| Crystal | Space group | Method | Remark | Result |
|---|---|---|---|---|
| tetragonal TaNbWRu | P4mm | DFT-PBEsol | - | resistivity times mean free path, ρλ (mean over directions) 16.02 10⁻¹⁶ Ω m²; resistivity times mean free path, ρλ (in the basal plane) 15.44 10⁻¹⁶ Ω m²; resistivity times mean free path, ρλ (along c) 17.34 10⁻¹⁶ Ω m²; Poisson's ratio (Hill average) 0.327; longitudinal speed of sound in a polycrystal 5.238 km/s; transverse speed of sound in a polycrystal 2.655 km/s |
| Ba2Ag | P-3m1 | DFT-HSE06 | - | lowest optical phonon at the zone centre (negative if imaginary) 52.68 cm⁻¹ |
| orthorhombic NaLiCu2Br4 | I222 | DFT-r2SCAN | doubtful: it relaxed to a cell whose proportions differ from the given one's by over 8% | volume 26 Å³/atom |
| tetragonal Ta3TiMo2 | P4/mmm | DFT-HSE06 | - | volume 17 Å³/atom |